Compound & System & Functional & Remark & Result \\
\hline
β-phase Si3N4 (10-10) surface with areal densities of 4.5 NH2/nm² and 4.5 NH/nm² & band of the Hf-Cl stretch of Cl bonded to Hf (mixed with the wag of NH2 bonded to Si; the higher in wavenumber of 2 such; 2 modes per cell) at the reacting site after the step N-H* + HfCl4 → N-HfCl3* + HCl, A_cell = 1.3 nm² & rev-vdW-DF2 & such values missed their lab check in r2SCAN+rVV10; the product may have lower forms; less sure, as it couples to atoms that were held & harmonic vibrational frequency (intensity-weighted average) 374 1/cm \\
α-cristobalite SiO2(101) with 4.9 single silanols per nm² & band of the Ta-O stretch of OH bonded to Ta (the lower in wavenumber of 2 such; one mode per cell) at the reacting site before the step Ta-O-H* + HfCl4 → Ta-O-HfCl3* + HCl (earlier: TaCl5 binds at O-H and loses Cl as HCl, then H2O replaces the grafted group's Cl with OH, releasing HCl (four times)), 1.6 nm² cell & rev-vdW-DF2 & such values missed their lab check in r2SCAN+rVV10 & harmonic frequency 581 1/cm \\